Q: What does DFT-PBE give for Cu₃Pt₉VTa₃ [P-6m2]?
A: The ΔHf is -0.44 eV atom⁻¹.

Q: What does DFT-PBE give for VWS₂Te₂ [P-6m2] (remark: doubtful: it includes the strain energy of another functional's geometry)?
A: The ΔHf is -0.50 eV atom⁻¹.

Task: estimate the DFT-PBE result for VNb₄RuN₆ [P3m1] (remark: doubtful: it includes the strain energy of another functional's geometry).
Answer: ΔHf -0.74 eV atom⁻¹

Task: estimate the MACE-MPA-0 (machine-learned potential) result for CuInSnO4 [Pmc21].
Answer: ΔHf -1.28 eV atom⁻¹